First-principles data

When BiCsS4Si in No. 14 is calculated with r2SCAN shifted to the HSE06 gap + SOC, the zero-frequency electronic refractive index is 2.46, the ε_inf is 6.03, the 589 nm refractive index is 2.71, the long-wavelength birefringence is 0.140, the optical birefringence at 589 nm is 0.214 and the direct absorption onset at α = 1 μm⁻¹ is 2.72 eV.

When niobium manganese iron silicide (NbMnFeSi) in No. 216 is calculated with r2SCAN shifted to the HSE06 gap, the zero-frequency electronic refractive index is 4.71, the ε_inf is 22.2, the 589 nm refractive index is 6.19, the direct absorption onset at α = 1 μm⁻¹ is 1.86 eV, the calculated E_onset − Eg is 0.90 eV and the direct absorption onset at α = 10 μm⁻¹ is 2.13 eV.

We ran r2SCAN+rVV10 shifted to the HSE06 gap on C15H21N2P in P-1 and found that its zero-frequency electronic refractive index is 1.74, its ε_inf is 3.02, its 589 nm refractive index is 1.79, its long-wavelength birefringence is 0.140, its optical birefringence at 589 nm is 0.161 and its Abbe coefficient is 21.

When GeLi2NpSe4 in No. 10 is calculated with r2SCAN shifted to the HSE06 gap, the zero-frequency electronic refractive index is 3.01, the ε_inf is 9.04, the 589 nm refractive index is 3.28, the long-wavelength birefringence is 0.374, the optical birefringence at 589 nm is 0.355 and the direct absorption onset at α = 1 μm⁻¹ is 1.13 eV.

When bismuth indium selenide (Bi3InSe6) in No. 36 is calculated with r2SCAN shifted to the HSE06 gap + SOC, the zero-frequency electronic refractive index is 4.10, the ε_inf is 16.8, the 589 nm refractive index is 4.29, the long-wavelength birefringence is 0.276, the optical birefringence at 589 nm is 0.192 and the direct absorption onset at α = 1 μm⁻¹ is 1.12 eV.

When BBaS3 in No. 1 is calculated with r2SCAN+rVV10 shifted to the HSE06 gap, the zero-frequency electronic refractive index is 2.16, the ε_inf is 4.67, the 589 nm refractive index is 2.26, the long-wavelength birefringence is 0.241, the optical birefringence at 589 nm is 0.281 and the Abbe coefficient is 16.

When NpBrClF in R3m is calculated with r2SCAN+rVV10 shifted to the HSE06 gap, the zero-frequency electronic refractive index is 1.86, the ε_inf is 3.48, the 589 nm refractive index is 1.90, the long-wavelength birefringence is 0.037, the optical birefringence at 589 nm is 0.044 and the Abbe coefficient is 29.

When C12H15NO6 in No. 4 is calculated with r2SCAN+rVV10 shifted to the HSE06 gap, the zero-frequency electronic refractive index is 1.65, the ε_inf is 2.72, the 589 nm refractive index is 1.68, the long-wavelength birefringence is 0.211, the optical birefringence at 589 nm is 0.242 and the Abbe coefficient is 33.

When O13Sb6 in No. 11 is calculated with r2SCAN shifted to the HSE06 gap, the zero-frequency electronic refractive index is 2.01, the ε_inf is 4.06, the 589 nm refractive index is 2.08, the long-wavelength birefringence is 0.046, the optical birefringence at 589 nm is 0.055 and the Abbe coefficient is 22.

We ran r2SCAN shifted to the HSE06 gap + SOC on potassium bismuth tin fluoride (KBiSn2F8) in No. 10 and found that its zero-frequency electronic refractive index is 1.83, its ε_inf is 3.35, its 589 nm refractive index is 1.89, its long-wavelength birefringence is 0.095, its optical birefringence at 589 nm is 0.123 and its Abbe coefficient is 19.

We ran r2SCAN+rVV10 shifted to the HSE06 gap on thallium lanthanum neodymium telluride (Tl3LaNd2Te6) in No. 12 and found that its zero-frequency electronic refractive index is 2.94, its ε_inf is 8.66, its 589 nm refractive index is 3.41, its long-wavelength birefringence is 0.012, its optical birefringence at 589 nm is 0.002 and its direct absorption onset at α = 1 μm⁻¹ is 2.31 eV.

We ran r2SCAN shifted to the HSE06 gap on lithium thorium fluoride (LiThF5) in No. 88 and found that its zero-frequency electronic refractive index is 1.51, its ε_inf is 2.28, its 589 nm refractive index is 1.52, its long-wavelength birefringence is 0.006, its optical birefringence at 589 nm is 0.006 and its Abbe coefficient is 95.